We ran LDA on rhombohedral BaBiO3 (remark: doubtful: it includes the strain energy of another functional's geometry) and found that its total energy with respect to the C2/m structure is 2.03 meV/atom.
We ran PET-OMat-S (machine-learned potential) on Ti2Ta2Ru5Ni in P4mm and found that its c44 is 85.15 GPa, its polycrystalline Poisson's ratio ν (Hill average) is 0.314, its polycrystalline longitudinal elastic wave velocity vl is 5.446 km/s, its S-wave velocity of the polycrystalline material is 2.836 km/s and its elastic Debye temperature θD is 384.9 K.
When SnPbSi6 in R3m is calculated with PBEsol, the GH is 39.58 GPa, the polycrystalline Young's modulus (Hill) is 100.2 GPa, the c11 is 131.8 GPa, the c12 is 47.13 GPa, the c13 is 39.37 GPa and the c33 is 128.2 GPa.
We ran vdW-DF-C09 on MgGeN2 in R-3m, #166 (+1% biaxial strain in the (0001) plane) and found that its atomic volume is 9.9 Å3/atom.
When AuPdPtSn in F-43m, #216 is calculated with PBE, the ΔHf is -0.22 eV/atom.
We ran GLLB-SC on PbNb2O6 in R3, #146 and found that its reciprocal of the direction-averaged inverse hole effective mass is 2.679 m₀.
When ordered AgGa1.75Al0.25 in Amm2, #38 is calculated with LDA, the electronic density of states near the Fermi level (within about 0.4 eV) is 0.323 states/eV per atom.
We ran PBEsol on ordered Hf0.25Zr0.75O2 in I-42m, #121 (+1.5% uniaxial strain along [110]) and found that its elastic strain energy is 1.682 meV/atom and its σ (uniaxial, tension positive) is 3.412 GPa.
When In2GaP3 in P3m1 (on the lattice of In2GaAs3) is calculated with PBEsol (remark: doubtful: the gap is so narrow that the bands may be crossed or inverted), the calculated direct band gap is 0.037 eV.
We ran PBEsol on ordered CsSnBr1.5I1.5 in Cmmm, #65 (-0.5% uniaxial strain along [100]) and found that its elastic strain energy is 0.150 meV/atom and its σ (uniaxial, tension positive) is -0.229 GPa.
When ordered Ga0.5In0.5BN2 in P2/m, #10 is calculated with PBEsol, the static k value is 15.0.
We ran HSEsol on a two-dimensional crystal of BiIn2SbTe6 (+1% uniaxial strain along a shortest lattice vector) (remark: doubtful) and found that its VBM depth below vacuum is 5.60 eV.